Computed values

formula  space group  theory  calculated bandgap [eV]
ordered Hf0.25Zr0.5Ti0.25N  C2/m  r²SCAN  0.00
In6PAs5  P3m1  PBE0  1.21